Simulation summary

- tetragonal Cu2SiTe4 (I-42m), point defect V_Cu^{0}, 35 atoms/cell: DFT-PBEsol density of states within about 0.4 eV of the Fermi energy 0.605 states/eV per atom
- monoclinic ScPdIn2 (C2/m), point defect Sn_In (12-fold site), 1 of 16 replaced: HISS density of states within about 0.4 eV of the Fermi energy 0.429 states/eV per atom
- trigonal IrPd2Te6 (P-31m), point defect V_Te^{0}, 27 atoms/cell: DFT-r2SCAN density of states within about 0.4 eV of the Fermi energy 0.417 states/eV per atom
- L12 TiPt3, point defect Sc_Pt, 16.7% Sc doping: DFT-PBEsol density of states within about 0.4 eV of the Fermi energy 0.822 states/eV per atom
- SrMg2PtGe (I4mm), neutral Pt interstitial, 25-atom cell: optB86b-vdW density of states within about 0.4 eV of the Fermi energy 0.448 states/eV per atom
- cubic ordered Zr0.5Ti0.5Zn2 (F-43m): r2SCAN+D3(BJ) density of states within about 0.4 eV of the Fermi energy 0.397 states/eV per atom, spin polarisation near the Fermi level 2.49 %, maximum spin magnetic moment on a single atom 1.468 μ_B
- tetragonal CoIrIn4 (I422): DFT (LDA) density of states within about 0.4 eV of the Fermi energy 0.757 states/eV per atom
- orthorhombic In2BPAs2 (Imm2), point defect V_B^{0}, 30 atoms/cell: DFT-HSE06 density of states within about 0.4 eV of the Fermi energy 0.270 states/eV per atom
- tetragonal Ti4Fe3Pd (P4/mmm): DFT-PBEsol density of states within about 0.4 eV of the Fermi energy 0.903 states/eV per atom, spin polarisation near the Fermi level 14.45 %, maximum spin magnetic moment on a single atom 0.503 μ_B
- tetragonal Ti5Ta3N4 (P4mm), point defect O_N (site 4 of 4), 1 of 16 replaced: DFT-r2SCAN density of states within about 0.4 eV of the Fermi energy 0.643 states/eV per atom
- hexagonal Hf4SiN3 (P6_3/mmc), point defect S_N (site 1 of 2), 1 of 18 replaced: optB88-vdW (remark: doubtful: the k-mesh, or the interpolation on it, may be too coarse) density of states within about 0.4 eV of the Fermi energy 0.374 states/eV per atom
- HfIn7Bi8 (Imm2), middle pair: vdW-DF-cx density of states within about 0.4 eV of the Fermi energy 0.446 states/eV per atom
- trigonal Ca2Au2PSb (P3m1): rev-vdW-DF2 (remark: doubtful) density of states within about 0.4 eV of the Fermi energy 0.280 states/eV per atom
- triclinic In3S4 (P-1), point defect V_S^{0} (4-fold site), 35 atoms/cell: optB88-vdW density of states within about 0.4 eV of the Fermi energy 0.164 states/eV per atom
- tetragonal Rh2NiInB (P4/mmm), point defect V_In^{0}, 30 atoms/cell: r2SCAN+rVV10 density of states within about 0.4 eV of the Fermi energy 0.668 states/eV per atom
- tetragonal Mg2FeRh4Ge (P4/mmm), point defect Ge_Fe^{0}, 32 atoms/cell: DFT-r2SCAN density of states within about 0.4 eV of the Fermi energy 0.243 states/eV per atom, spin polarisation near the Fermi level -12.41 %, M_tot per cell 14.15 μ_B, maximum spin magnetic moment on a single atom 3.582 μ_B